Simulation summary

- hafnium nitride HfN (space group Fm-3m), H bound to the N vacancy, H in 6-fold Hf coordination: r²SCAN+rVV10 on rescaled r²SCAN geometries (remark: not checked against measurements) binding energy of interstitial H to the vacancy (positive if they attract, without zero-point energy) 1.70 eV, binding energy of interstitial H to the vacancy (positive if they attract, with zero-point energy from r2SCAN) 1.84 eV